{"compound": "aqueous cleavage of the Si-Si bond of SiH(NH2)2-SiH3 (a cluster model of silicon-rich nitride) by F⁻", "system": "3 further explicit waters, etchant at 1 mol/L, associative path", "method": "ωB97M-V/C-PCM//B3LYP-D4", "remark": "this method missed its lab check", "relative Gibbs energy of the pre-reactive complex (25 °C, separated reactants as zero) [kJ mol⁻¹]": 40.9, "ΔG‡(TS1) vs. separated reactants (Si–F formation, 25 °C) [kJ mol⁻¹]": 42.5, "G(first intermediate, adduct) − G(separated reactants) at 25 °C [kJ mol⁻¹]": 30.5, "ΔG‡ of TS2 (Si–Si scission, 25 °C) measured from the separated reactants [kJ mol⁻¹]": 51.5, "ΔG of the second intermediate vs. separated reactants (bond broken, new group bound to the center, 25 °C) [kJ mol⁻¹]": 29.7, "G(TS3, H transfer) − G(isolated reactants) at 25 °C [kJ mol⁻¹]": 51.4}
{"compound": "aqueous cleavage of the Zn-O bond of Zn(OH)(H2O)2-OZn(OH)(H2O)2 (a cluster model of an oxide of In, Ga, Zn or Sn, such as IGZO or ITO) by acid hydrolysis with H3O⁺", "system": "3 further explicit waters, etchant at 1 mol/L, hydrolysis", "method": "LC-ωPBE-D3(BJ)/SMD//B3LYP-D4", "remark": "this method missed its lab check; includes the metal's uptake of water; the metal may hold too few waters; forms with a further bridge, which can be much lower, were left out", "relative Gibbs energy of the pre-reactive complex (25 °C, separated reactants as zero) [kJ mol⁻¹]": -46.8, "Gibbs free energy of activation for Zn–O bond cleavage at 25 °C relative to the separated reactants [kJ mol⁻¹]": -8.2}